Simulation summary

Crystal, Space group, System, Functional, Remark, Result
reaction SiH3CH3* → CH3* + SiH3* on Si-terminated Mo3Si(110) precovered with 7.4 CH3 per nm², -, slab cell with a surface area of 1.35 nm², rev-vdW-DF2, "this method missed its lab check on clean surfaces' barriers; the layer has a lower arrangement that the search missed; the layer rearranges into a higher form than its reference, and a lower one may exist", "energy of the transition state relative to the gas-phase reactant 0.56 eV; energy of the transition state less that on the clean surface, both relative to the gas 1.10 eV"
"AlN(10-10), with one NH2 on each top Al and one H on each top N", -, "Mg atom (in C5H5Mg; bonded to 3 C, and to 2 N of the surface) of the adsorbed product of the step N-H* + MgCp2 → N-Mg(C5H5)* + CpH, coverage 1.08 per nm²", HSE06 ΔSCF on r²SCAN+rVV10 geometries, not checked against measurements; the product may have lower forms, core-level Mg 2p3/2 binding-energy shift (relative to Mg bonded to 10 C in gaseous MgCp2) -1.66 eV
ordered Hf0.5Zr0.5O2, Pc, "missing Hf atom, spin magnetic moments of 1 and 0 μB in charge states -1 and -2, respectively", HISS, such values missed their lab check, "relaxation energy (charge -1, from the geometry of charge -2) 1.66 eV; Huang Rhys factor (charge -1, from the geometry of charge -2) 38; effective phonon energy (charge -1, along the -1/-2 configuration coordinate) 40 meV; relaxation energy (charge -2, from the geometry of charge -1) 1.69 eV; Huang Rhys factor (charge -2, from the geometry of charge -1) 37; effective phonon energy (charge -2, along the -1/-2 configuration coordinate) 42 meV"
HfO2, -, "O PKA, baddeleyite-type monoclinic cell, a < b < c, β = 99°, recoil atom bonded to 4 Hf, 192-atom supercell at 0 K, PKA direction [1 0.58 -0.25], 31° off the direction to a bonded neighbour, impact parameter 1.0 Å to the O atom 2.8 Å ahead, single trajectory, PKA energy 35.7 eV", r²SCAN molecular dynamics, -, potential energy over the perfect crystal's (at 27.63 fs) 14.07 eV; potential energy over the perfect crystal's (at 41.5 fs) 23.62 eV; potential energy over the perfect crystal's (at 62.92 fs) 23.33 eV; potential energy over the perfect crystal's (at 93.46 fs) 25.20 eV; potential energy over the perfect crystal's (at 139.31 fs) 20.97 eV; potential energy over the perfect crystal's (at 209.43 fs) 17.32 eV
parallel bilayer of CdCl2 on GaSe in AbbA AbC stacking, -, "sites labeled bottom to top, uppercase for anions and lowercase for cations, strained to the same lattice parameter", rev-vdW-DF2, not checked against measurements, electrostatic potential step (vacuum above minus below) 4.7 mV
the aqueous cleavage of the Al-N bond of Al(OH)2(H2O)-NHAl(OH)2(H2O) (a cluster model of AlN) by water (helped by NH3), -, "3 further explicit waters, etchant at 1 mol/L, hydrolysis", PBE0-D3(BJ)/SMD//B3LYP-D4, "this method missed its lab check; the change with temperature is unreliable; the metal has fewer neighbors than in many solids, so may react far more easily than its film; the metal may hold too few waters; ωB97M-V's barriers on metals are below measured ones; forms with a further bridge, which can be much lower, were left out", "log10 of the Eyring rate per bond in s⁻¹ (80 °C, 1 mol/L of etchant) 5.3"
clean Pt(111), -, "ordered monolayer of the alcohol C12H26O (R-OH → RO* + ½ H2, R = dodecyl), packing density 3.75 molecules/nm², 1 per supercell", rev-vdW-DF2, not checked against measurements, "reaction energy per molecule (from the uncoated surface and the gas, negative if favourable) -0.63 eV; reaction energy per area (from the uncoated surface and the gas, negative if favourable) -2.4 eV/nm²; work function of the uncoated surface 5.99 eV"
Mo(NH2)(PF3)3* → Mo(PF3)3* + NH2* on the Mo/N-terminated β-Mo2N(001) surface, -, -, optB88-vdW//rev-vdW-DF2, the same calculation in rev-vdW-DF2 missed its lab check, activation barrier from the adsorbed reactant 1.02 eV
β-Ga2O3, C2/m, "F on O's site next to Fe on Ga's site, charge +1, spin 5/2, on the O site with 3 Ga at a mean 1.91 Å and the Ga site with 6 O at a mean 2.00 Å, about C1 symmetry", DD-PBE0 on HSE06 geometries, -, net spin on all the F atoms 0.04 electrons; net spin on all the Fe atoms 4.32 electrons; net spin on all the Ga atoms 0.03 electrons; net spin on all the O atoms 0.61 electrons
"CoSi2(111) (bare, Si-Co-Si termination)", -, "Ru atom (in O3Ru; bonded to 3 O, and to Si and 2 Co of the surface) of reacted RuO4 (split into O3Ru (on Co and Si) and O (on Co and Si)), surface coverage 0.91 nm⁻²", RPBE ΔSCF on r²SCAN+rVV10 geometries, not checked against measurements; other products may be lower; less sure for a transition metal in a compound, "core-level Ru 3d5/2 binding-energy shift (relative to Ru bonded to 4 O in gaseous RuO4, after adding the adsorbate-free surface's work function) -9.88 eV"
amorphous AlF3, -, "ligand transfer F* + SiHCl(CH3)2 → Cl* + SiHF(CH3)2, which hands Cl to a top Al atom (originally bonded to 5 F), 1.39 nm² cell", rev-vdW-DF2//r²SCAN+rVV10, not checked against measurements; one site of one small amorphous model, energy of the most strongly bound state found (relative to the separated reactants) -1.35 eV; reaction energy (from the most strongly bound state found to the separated products) 1.31 eV
Al(C2H5)2 adspecies on the Al termination of NiAl(100), -, -, optB88-vdW//rev-vdW-DF2, the same calculation in rev-vdW-DF2 missed its lab check, "formation energy (against Al(s), CH4(g) and H2(g)) 1.25 eV"
an extra Mo atom in amorphous Y2Si2O7, -, "charge +4, Fermi level at mid-gap, mean over cells' lowest sites", r2SCAN, not checked against measurements; a learned potential made the glass, solution energy (against bulk Mo) 3.43 eV; solution energy (against a free Mo atom) -2.19 eV
the aqueous cleavage of the Si-O bond of SiF3-OSiH3 (a cluster model of SiO2) by F⁻, -, "6 further explicit waters, etchant at 1 mol/L, associative path", ωB97M-V/SMD//B3LYP-D4, this method missed its lab check, "Gibbs energy barrier at 25 °C (largest rise from the reactants or any minimum reached first) 30.8 kJ/mol; log10 of the Eyring rate per bond in s⁻¹ (25 °C, 1 mol/L of etchant) 7.4"
Fe_In point defect close to the interface of amorphous HfO2 on amorphous In3GaZn2O8, -, "at a depth of 0.7 Å in amorphous In3GaZn2O8 from interface 2, 6-fold coordinated by O", HSE06, one site in one model, "net spin moment (charge state +2) 3 μB; length of the Fe atom's shortest bond, to O (charge state +2) 1.695 Å; intrinsic atomic orbital (IAO) charge of the Fe atom (charge state +2) 1.71 e; largest Hirshfeld spin of one atom, on Fe (charge state +2) 2.60 μB"
a-InGaZnO (In:Ga:Zn = 1:2:1), -, "O atom (bonded to 1 In, 1 Ga and 1 Zn; 2.75 Å from the defect) at an O vacancy holding one H (charge +1; as H on metal; the missing O was bonded to 1 In and 2 Ga; nearest metals Ga at 1.8 Å, In at 2.3 Å, Zn at 2.8 Å, Zn at 2.8 Å and Zn at 3.1 Å)", HSE06 on r²SCAN geometries, such values missed their lab check; a learned potential made the glass, quadrupole coupling C_Q of ¹⁷O 5.41 MHz
rearranged bare monoclinic ZrO2(001) after adsorption of 0.9 HCl/nm², -, 1.07 nm² slab cell, HSE06//r²SCAN+rVV10, -, shift of the vacuum level from the unmodified surface (against the potential deep in the slab) -0.26 eV
MoN, Pnma, "Fe_i diffusion, cell edges ordered b < c < a", optB86b-vdW on r²SCAN geometries, "not checked against measurements; the perfect host can distort, which makes this less sure", migration barrier (along [010]) 3.85 eV; upper bound on the migration barrier (in all three dimensions) 4.30 eV; solution energy at the highest saddle (against bulk Fe) 7.12 eV
"Ge(100)-(2×1), with one H on each dimer atom", -, "surface Ge atom (bonded to 3 Ge, and to Ti of the adsorbate; 0.2 Å above the adsorbate-free surface's top heavy atom) beside the adsorbed product of the step Ge-H* + Ti(NMe2)4 → Ge-Ti(NMe2)3* + HNMe2, coverage 0.78 per nm²", r²SCAN+rVV10, the product may have lower forms, shortest bond length Ge-Ge 2.48 Å; longest bond length Ge-Ge 2.53 Å; bond length Ge-Ti (to the adsorbate) 2.68 Å
a-InGaZnO (In:Ga:Zn = 3:1:1), -, "O atom (bonded to 3 In; 3.86 Å from the defect) at an O vacancy (charge +2; the missing O was bonded to 2 In and 2 Zn; nearest metals Zn at 2.1 Å, In at 2.2 Å, In at 2.4 Å, Zn at 3.1 Å and In at 3.8 Å)", HSE06 on r²SCAN geometries, such values missed their lab check; a learned potential made the glass, quadrupole coupling C_Q of ¹⁷O 4.00 MHz
conversion of adsorbed CNC(CH3)NC and adsorbed oxygen into adsorbed CNC(CH2)NC and adsorbed OH on Ni(111), -, -, harmonic transition-state theory on rev-vdW-DF2, this method missed its lab check on barriers, "log10 of the forward rate constant in s⁻¹ (200 °C, per site at unit coverages) -1.0; log10 of the forward rate constant in s⁻¹ (300 °C, per site at unit coverages) 1.3; log10 of the forward rate constant in s⁻¹ (400 °C, per site at unit coverages) 2.9; log10 of the backward rate constant in s⁻¹ (300 °C, per site at unit coverages) 8.4"
solid Co(C7H9N)2(hfac)2 (C7H9N has SMILES CCc1ccncc1), -, "molecular crystal, space group P21/c, 2 formula units per primitive cell, an ordered model of a disordered crystal", rev-vdW-DF2, -, mean Co-O bond length 2.023 Å; mean Co-N bond length 2.134 Å; shortest intermolecular O-H contact 2.43 Å; shortest intermolecular C-H contact 2.82 Å; shortest intermolecular F-H contact 2.53 Å
gas-phase ligand exchange Co(Me-amd)2 + Al(CH3)3 → Co(Me-amd)(CH3) + Al(Me-amd)(CH3)2, -, "Me-amd: N,N'-dimethylacetamidinate", ωB97X-D3(BJ), -, "transition-state entropy at 298 K and 1 bar (relative to the separated reactants, quartet path, step 2 of 2) -200.1 J/(mol K); zero-point contribution to the transition-state enthalpy (relative to the separated reactants, quartet path, step 2 of 2) 8.2 kJ/mol"
zinc-blende GaP, F-43m, "Ta on Ga's site, net spin 0 μB at charge +2 and 1 μB at charge +1", r2SCAN, such values missed their lab check, emission width at 0 K (electron capture at charge +2) 0.14 eV
"octafluorocyclobutane adsorbed on hydroxylated bixbyite In2O3(111), with 3.4 bridging OH per nm²", -, "intact molecule, surface coverage 0.56 nm^-2", ωB97M-V//r²SCAN+rVV10, not checked against measurements, adsorption energy (negative if bound) -0.54 eV
"mono-F diamond(100)-(2×1), one F per dimer atom", -, "etch step (*C)2(*CF)CF + F(g) → (*C)(*CF)CF2 + *C• (F• breaking the C-C back bond), 1.01 nm² slab cell", r²SCAN+rVV10, -, length of the new C-F bond in the product 1.33 Å
ZnGaInO4, P2/m, "Sn–vacancy complex (Sn_Ga–v_In), ordered-cation cell, In site, coordination number 6 (O), d_avg = 2.19 Å, M = 2 μB (q = +2), M = 1 μB (q = +1)", DD-r²SCAN + one-dimensional multiphonon theory with HSE06 coupling, "the same atoms are lower as another defect; from an extrapolated curve; other routes probably dominate; such values missed their lab check badly, and real capture can be far faster", direct multiphonon capture cross-section at 300 K (electron capture at charge +2) 1.8e-19 cm²
β-Si3N4, -, "Si–H complex (Si_N–H_i), 3-coordinate N site, mean N–Si bond length 1.74 Å, spin-only moments 1 μB (charge -1) and 0 μB (charge -2), charge -2 in a higher-lying local minimum", r2SCAN, "one charge is never the lowest (negative U); the pair isn't bound at some charges; from an extrapolated curve; such barriers missed their lab check, and real ones can be far lower", classical capture barrier from the configuration-coordinate curves (hole capture at charge -2) 2.42 eV
amorphous In-Zn oxide (In:Zn = 1:2), -, "Zn atom (bonded to 4 O; 3.92 Å from the defect) at an O vacancy holding two H (charge +2; as one H on metal and a hydroxyl; the missing O was bonded to 2 In and 1 Zn; nearest metals Zn at 1.9 Å, In at 2.0 Å, In at 2.0 Å, In at 3.2 Å and Zn at 3.9 Å)", r2SCAN, "not checked against measurements; a learned potential made the glass; without the cell's charged background, about 0.2 eV higher per unit of positive charge; with the core hole its sign may differ", initial-state Zn 1s binding-energy shift (relative to its element's mean in the defect-free film) -0.13 eV; initial-state Zn 1s binding-energy shift (relative to the same atom without the defect) 0.07 eV
ZrSi2, Cmcm, "vacancy-mediated migration of Ru, on Zr's site, paired with a Zr vacancy, axes c < a < b", PBEsol on r²SCAN geometries, the same calculation in r2SCAN missed its lab check, activation energy of diffusion at a fixed vacancy concentration 3.60 eV
amorphous Zr2Al2O7, -, "reaction Zr-O + HCl → Zr-Cl + H-O of one molecule with one Zr-O bond, mean over 3 typical bonds", r²SCAN on r²SCAN+rVV10 geometries, the same calculation in r2SCAN+rVV10 missed its lab check on reaction energies; a learned potential made the glass; the search is unsure in glasses with a metal; many such bonds gave no path; at some sites the attacked bond doesn't fully break; at some sites it includes a lasting rearrangement of the glass, "reaction energy (from the free gas and the empty glass, negative if favourable) 2.42 eV"
"TS3 (Si(OH)2F-OSi(OH)3 + H3PO4, Si–O cleavage path, SiO2 cluster model, aq.)", -, "no further explicit waters, etchant at 1 mol/L, associative path; at this point: Si-O breaks", B3LYP-D4/C-PCM, -, Si-O distance (bond to the leaving group) 2.248 Å; magnitude of the imaginary frequency 102 cm-1